compound	symmetry	method	remark	mixing energy relative to Cs2NaYCl6 and Rb2NaYCl6 in the Fm-3m structure [meV/atom]
CsRbNaYCl6	F-43m	WC	doubtful: it includes the strain energy of another functional's geometry	0.218